{"formula": "Ga5CuCo4", "sg": "P4/mmm", "case": "(110)-oriented surface, 4.0 Å slab", "xc": "DFT-r2SCAN", "average nearest-neighbour interatomic distance [Å]": 2.488, "z_max − z_min of the slab's atomic positions [Å]": 2.467, "shortest interatomic distance d_min [Å]": 2.451}